chlorinated m-HfO2(-111) (2.3 terminal Cl/nm², 6.9 bridging Cl/nm²), tricarbonyl(trimethylenemethane)ruthenium adsorbed, 1.31 nm² cell by HSE06-D3(BJ)//r2SCAN+rVV10 (remark: not checked against measurements; includes the strain of a crowded layer) → energy of molecular adsorption, with negative values meaning bound -0.62 eV
clean (110) facet of W, reaction [C3H5O]* + Hf(NMe2)4 → NMe2* + [C3H5O]Hf(NMe2)3* (Hf(NMe2)4 = tetrakis(dimethylamido)hafnium) at a full inhibitor layer of acetone (bound by acetone → C3H5O* + ½ H2; 4.7 per nm²), less one molecule per cell,, 1.48 nm² cell, gas at 10 Pa by transition-state theory on rev-vdW-DF2//r2SCAN+rVV10 (remark: not checked against measurements; an unconfirmed saddle; with estimated vibrations) → decadic logarithm of the rate coefficient in s⁻¹ for reaction out of the adsorbed state at 250 °C -7.9
pristine TiN(100), tris(methylcyclopentadienyl)yttrium adsorbed, 1.16 nm² cell by RPBE//r2SCAN+rVV10 (remark: not checked against measurements) → energy of molecular adsorption, with negative values meaning bound 0.53 eV
bare Ru(0001), dicobalt hexacarbonyl tert-butylacetylene adsorbed on a full inhibitor layer of (dimethylamino)trimethylsilane (bound by SiMe3(NMe2) → SiC5H14N* + ½ H2; 1.9 per nm²), less one molecule per cell,, 1.57 nm² cell by optB88-vdW//r2SCAN+rVV10 (remark: not checked against measurements) → energy of molecular adsorption, with negative values meaning bound -6.22 eV
clean (111) facet of Cu, reaction [C3H7O]* + Ru(EtCp)2 → EtCp* + [C3H7O]Ru(EtCp) (Ru(EtCp)2 = bis(ethylcyclopentadienyl)ruthenium) at a full inhibitor layer of isopropanol (bound by iPrOH → C3H7O* + ½ H2; 3.4 per nm²), 1.48 nm² cell, gas at 10 Pa by transition-state theory on rev-vdW-DF2//r2SCAN+rVV10 (remark: not checked against measurements; a lower path may exist; an inhibitor lifts off the surface, over an unknown barrier; from a constrained structure, not a true saddle; includes a rearrangement of the surface; the products lie above the transition state; the top may be a constrained point on the way into the layer; with estimated vibrations) → lg(r_net / s⁻¹) per site, competing pathways excluded, T = 150 °C -24.7, lg(r_net / s⁻¹) per site, competing pathways excluded, T = 250 °C -19.3, lg(r_net / s⁻¹) per site, competing pathways excluded, T = 350 °C -15.7
a-Al2O3 with a surface OH coverage of 7.2 per nm², reaction O-H* + SiMe2Cl2 → O-SiMe2Cl* + HCl (SiMe2Cl2 = dichlorodimethylsilane), 1.11 nm² cell by HSE06-D3(BJ)//r2SCAN+rVV10 (remark: r2SCAN+rVV10 missed its lab check on barriers; a lower path may exist; an adduct forms first, over the path's highest saddle; one patch of a glass that a learned potential made; the slab has a lower form) → transition-state energy (relative to the separated reactants, after an earlier step) -0.95 eV, transition-state energy of an earlier step on adsorption (relative to the separated reactants) -0.33 eV
α-cristobalite SiO2(101) slab terminated with NH2 at 4.9 groups/nm², bis(cyclopentadienyl)ruthenium adsorbed, 1.63 nm² cell, gas at 10 Pa by transition-state theory on optB88-vdW//r2SCAN+rVV10 (remark: not checked against measurements; the slab has a lower form; the surface is metastable, as it has a lower form) → common logarithm of the fraction of sites occupied by the intact molecule at equilibrium at 250 °C, disregarding reactions -4.5
disordered RuO2/Ru(0001) with 3.8 OH nm⁻², a stand-in for ruthenium's native oxide, reaction O-H* + HfCl4 → O-HfCl3* + HCl at a full inhibitor layer of butanethiol (bound by BuSH + OH* → C4H9S* + H2O; 3.8 per nm²), less one molecule per cell,, 1.57 nm² cell, gas at 10 Pa by transition-state theory on rev-vdW-DF2//r2SCAN+rVV10 (remark: not checked against measurements; its electronic state is in doubt; one patch of a glass that a learned potential made; the reference layer relaxed to a lower form; with estimated vibrations) → Arrhenius activation energy at 250 °C, relative to the adsorbed state 0.94 eV, decadic logarithm of the rate coefficient in s⁻¹ for reaction out of the adsorbed state at 250 °C 4.0, log10 of the rate constant of the reverse reaction in s⁻¹ at 250 °C 10.5, log10 of the reaction probability at 250 °C -2.0